Calculated properties

Calculations on a neutral missing hafnium atom (site 2 of 3) in trigonal Hf5TiC2N4 (P-3m1, no. 164) (36-atom cell, from the pure elements) with hybrid DFT (HSE06) (remark: doubtful: it includes the strain energy of another functional's geometry) yield a formation enthalpy of 2.1 eV.